Relaxed structures from a DFT study of interstitial H in amorphous In-Ga-Zn oxide (In:Ga:Zn = 1:3:2)

They can include metastable forms and reference structures, such as a clean host or a free molecule. Learned potentials proposed many of the starting structures, and made any amorphous part.

A periodic cell (Ga36HIn12O96Zn24, charge -1), relaxed in r2SCAN:
169
Lattice="12.7676 0 0 0 12.7676 0 0 0 12.7676" pbc="T T T"
O 8.788 6.344 0.198
O 3.596 4.395 0.341
O 11.303 0.343 0.355
Ga 7.222 7.362 0.448
Ga 8.91 3.983 0.523
In 12.393 4.326 0.595
O 5.694 6.288 0.588
O 4.314 9.036 0.727
O 7.249 9.343 0.749
O 0.47 8.469 0.771
Zn 9.426 0.297 1.003
O 6.527 0.908 1.15
Ga 2.403 9.149 1.066
Ga 8.847 10.208 1.072
Ga 12.545 1.358 1.237
O 11.574 6.309 1.218
Ga 11.748 9.472 1.177
O 8.997 2.145 1.328
O 10.02 8.806 1.332
O 6.742 3.893 1.435
O 2.52 7.253 1.377
Zn 2.46 12.263 1.602
Ga 5.476 12.302 1.642
O 1.265 5.144 1.664
Ga 0.567 6.916 1.908
Zn 4.37 7.01 1.91
Ga 7.299 2.264 2.048
Zn 5.672 9.524 1.953
O 2.606 2.564 2.115
O 11.927 2.88 2.117
In 9.621 6.712 2.217
O 0.816 0.344 2.344
O 9.438 4.545 2.306
O 7.481 7.095 2.422
O 2.264 10.47 2.36
O 9.061 11.501 2.413
Ga 2.696 4.314 2.569
Zn 6.315 5.296 2.649
O 4.062 0.035 2.686
O 11.917 10.25 2.813
O 6.055 11.111 2.91
O 4.212 5.326 3.054
Ga 10.569 3.426 3.246
O 5.154 8.23 3.326
O 0.312 7.596 3.559
Zn 2.012 1.568 3.659
In 0.808 11.29 3.67
Zn 10.452 11.347 3.752
O 7.102 2.07 3.868
Zn 7.644 11.028 3.949
Zn 11.435 8.493 4.133
O 1.868 4.675 4.242
O 9.939 7.215 4.189
Ga 6.786 7.648 4.159
O 10.129 1.919 4.263
Ga 4.091 12.053 4.397
O 6.638 5.799 4.524
O 11.418 4.435 4.593
O 7.722 9.18 4.631
Zn 3.362 5.884 4.743
O 11.949 12.217 4.725
O 2.267 12.585 4.667
Zn 5.41 1.866 4.806
O 2.76 7.7 4.793
Ga 8.476 1.429 4.895
Ga 4.222 8.743 4.886
O 3.573 2.378 5.011
Ga 0.4 4.031 5.048
O 8.636 12.315 5.009
O 0.684 2.174 5.171
O 10.563 9.981 5.176
Ga 1.001 8.107 5.313
O 3.79 10.44 5.272
O 5.487 0.002 5.41
Zn 10.04 5.698 5.434
O 1.026 10.08 5.524
In 11.626 1.238 5.656
H 12.152 8.059 5.715
O 5.588 7.955 5.843
O 8.695 4.331 5.93
Ga 6.938 4.793 6.008
In 9.169 8.767 6.061
O 5.795 3.304 6.322
Zn 2.296 1.169 6.363
Ga 3.874 3.462 6.505
In 11.941 10.928 6.529
O 3.469 5.259 6.614
Ga 2.35 11.014 6.576
O 8.425 1.603 6.742
O 0.492 4.655 6.832
O 9.716 7.013 6.906
Ga 8.794 12.206 6.883
O 1.29 7.465 7.076
O 3.371 12.46 7.093
O 10.603 12.583 7.176
O 0.792 12.198 7.345
Ga 5.217 12.354 7.293
O 11.314 2.365 7.369
Zn 9.362 3.299 7.443
Ga 1.881 5.8 7.424
O 8.862 10.32 7.524
O 6.456 5.714 7.576
Ga 5.761 7.432 7.555
Zn 6.758 2.033 7.676
O 2.857 2.563 7.733
O 7.161 12.178 7.718
O 5.254 10.526 7.933
Ga 12.153 3.853 8.033
O 11.774 9.547 8.038
O 2.362 9.991 8.188
O 10.491 4.645 8.415
O 7.048 8.467 8.424
Zn 0.753 8.799 8.415
Ga 7.086 10.389 8.377
O 5.346 1.094 8.462
O 4.294 7.662 8.63
Zn 10.899 0.926 8.832
O 7.64 3.325 8.914
In 10.105 6.693 8.876
Ga 4.007 9.504 8.856
Zn 10.254 10.042 9.078
Ga 1.204 12.186 9.141
O 1.901 5.667 9.232
Ga 6.91 5.01 9.264
In 3.742 1.774 9.509
O 12.613 3.688 9.793
Zn 3.776 6.067 9.781
O 8.226 6.148 9.817
O 2.846 12.616 9.846
O 12.69 0.774 9.941
O 10.149 11.895 9.939
O 10.003 2.188 10.046
O 9.553 8.469 9.957
Ga 7.788 7.961 10.065
O 5.371 4.996 10.249
O 7.437 10.59 10.227
O 0.384 10.991 10.249
O 0.716 8.134 10.264
Zn 10.752 3.996 10.403
O 11.44 6.219 10.448
Ga 0.579 6.292 10.397
Ga 8.262 2.453 10.486
O 4.452 9.847 10.626
Ga 0.636 2.33 10.704
O 2.397 2.683 10.734
O 7.597 0.774 10.84
Ga 8.513 11.953 10.806
O 3.262 6.842 11.449
Ga 0.553 9.516 11.432
In 11.704 12.091 11.374
O 6.598 8.041 11.45
In 3.434 11.494 11.514
O 4.894 2.303 11.623
O 7.764 3.662 11.791
Zn 4.55 8.144 11.76
Zn 6.293 10.119 11.76
Zn 6.058 0.855 11.995
O 0.859 5.434 11.961
Zn 10.565 6.389 12.167
O 10.528 4.244 12.318
In 5.625 4.323 12.291
O 2.078 10.11 12.267
O 11.763 10.192 12.256
O 0.5 2.427 12.594
O 8.926 11.569 12.56
O 5.376 11.739 12.565
O 2.792 0.293 12.72
In 2.972 2.369 12.763
Ga 2.477 5.843 12.764

A periodic cell (Ga36HIn12O96Zn24, charge -1), relaxed in HSE06:
169
Lattice="12.7676 0 0 0 12.7676 0 0 0 12.7676" pbc="T T T"
O 8.819 6.439 0.189
O 11.29 0.369 0.335
O 3.543 4.442 0.376
Ga 9.016 3.898 0.521
Ga 7.233 7.38 0.457
In 12.427 4.34 0.589
O 5.698 6.321 0.579
O 4.316 9.065 0.726
O 0.47 8.477 0.781
O 7.25 9.353 0.776
Zn 9.403 0.281 1.022
Ga 2.408 9.166 1.066
Ga 8.855 10.202 1.078
O 6.728 0.773 1.222
Ga 12.552 1.37 1.199
O 11.579 6.318 1.212
Ga 11.754 9.476 1.204
O 9.024 2.145 1.368
O 2.525 7.278 1.379
O 10.031 8.823 1.376
O 6.664 3.859 1.508
Zn 2.468 12.296 1.592
O 1.251 5.178 1.667
Ga 5.518 12.284 1.658
Ga 0.557 6.931 1.917
Zn 4.372 7.011 1.918
Zn 5.672 9.509 1.973
Ga 7.305 2.262 2.064
O 2.6 2.574 2.07
O 11.925 2.886 2.08
In 9.618 6.71 2.201
O 0.807 0.352 2.317
O 9.455 4.542 2.275
O 2.264 10.496 2.346
O 7.474 7.077 2.436
O 9.054 11.486 2.424
Ga 2.72 4.328 2.497
O 4.09 0.054 2.652
Zn 6.327 5.283 2.705
O 11.938 10.269 2.822
O 6.007 11.092 2.965
O 4.212 5.34 3.051
Ga 10.582 3.422 3.23
O 5.156 8.225 3.348
Zn 1.99 1.591 3.602
O 0.318 7.607 3.568
In 0.816 11.305 3.661
Zn 10.465 11.335 3.742
O 7.117 2.084 3.887
Zn 7.642 11.019 3.954
O 1.87 4.646 4.195
O 9.944 7.187 4.167
Ga 6.79 7.647 4.172
Zn 11.423 8.468 4.155
O 10.125 1.937 4.274
Ga 4.107 12.034 4.348
O 11.418 4.431 4.575
O 6.646 5.811 4.568
O 7.734 9.166 4.647
O 2.288 12.598 4.617
Zn 3.307 5.895 4.709
O 11.954 12.223 4.723
Zn 5.418 1.868 4.797
O 2.763 7.721 4.812
Ga 8.478 1.437 4.915
Ga 4.231 8.752 4.906
O 3.585 2.389 4.959
Ga 0.401 4.034 5.017
O 8.619 12.327 5.015
O 0.659 2.173 5.118
O 10.548 9.983 5.173
Ga 1.005 8.136 5.31
O 3.789 10.454 5.275
O 5.461 0.004 5.396
Zn 10.024 5.696 5.436
O 1.036 10.102 5.508
In 11.618 1.238 5.64
H 12.15 8.106 5.734
O 5.593 7.977 5.865
O 8.679 4.349 5.982
Ga 6.924 4.802 6.05
In 9.171 8.783 6.08
Zn 2.292 1.162 6.235
O 5.769 3.314 6.334
Ga 3.847 3.48 6.439
In 11.934 10.927 6.505
O 3.439 5.261 6.585
Ga 2.349 11.018 6.59
O 8.408 1.613 6.758
O 0.496 4.645 6.807
O 9.728 7.035 6.907
Ga 8.788 12.202 6.88
O 1.256 7.456 7.063
O 3.355 12.488 7.101
O 10.593 12.58 7.167
O 0.777 12.155 7.346
Ga 5.217 12.334 7.255
O 11.334 2.347 7.355
Ga 1.865 5.801 7.413
Zn 9.37 3.289 7.465
O 8.848 10.324 7.528
O 2.767 2.565 7.607
O 6.423 5.718 7.612
Ga 5.757 7.446 7.572
Zn 6.735 2.055 7.697
O 7.148 12.171 7.698
O 5.244 10.53 7.938
Ga 12.176 3.83 8.012
O 11.769 9.566 8.014
O 2.361 9.97 8.176
O 5.319 1.072 8.441
O 10.529 4.641 8.395
O 7.039 8.48 8.444
Zn 0.733 8.792 8.409
Ga 7.076 10.398 8.388
O 4.296 7.673 8.646
Zn 10.908 0.92 8.831
In 10.092 6.67 8.868
Ga 4.001 9.511 8.871
O 7.597 3.331 8.956
Zn 10.255 10.04 9.069
Ga 1.128 12.107 9.144
In 3.552 1.58 9.246
O 1.899 5.675 9.22
Ga 6.88 5.018 9.302
O 12.658 3.635 9.764
Zn 3.778 6.071 9.801
O 8.22 6.15 9.806
O 2.786 12.488 9.822
O 9.559 8.455 9.934
O 10.141 11.9 9.947
O 12.692 0.742 9.957
O 9.989 2.219 10
Ga 7.796 7.959 10.069
O 7.431 10.619 10.228
O 5.38 5.022 10.325
O 0.682 8.133 10.265
O 0.3 10.944 10.252
Zn 10.809 3.988 10.387
O 11.441 6.195 10.425
Ga 0.579 6.297 10.384
Ga 8.268 2.474 10.506
O 4.455 9.861 10.634
Ga 0.684 2.293 10.696
O 2.477 2.537 10.678
Ga 8.512 11.965 10.816
O 7.614 0.793 10.87
O 3.245 6.881 11.443
In 11.671 12.07 11.392
O 6.619 8.073 11.459
Ga 0.533 9.5 11.452
In 3.438 11.482 11.537
Zn 4.569 8.142 11.776
Zn 6.293 10.135 11.762
O 7.822 3.656 11.852
O 0.864 5.448 11.949
O 4.993 2.367 11.962
Zn 6.12 0.879 12.083
Zn 10.584 6.397 12.162
O 10.583 4.243 12.307
O 2.069 10.099 12.255
O 11.761 10.194 12.29
In 5.629 4.349 12.38
O 0.527 2.44 12.567
O 8.949 11.552 12.557
O 5.379 11.758 12.583
O 2.769 0.287 12.686
In 3.029 2.362 12.748
Ga 2.465 5.891 12.759
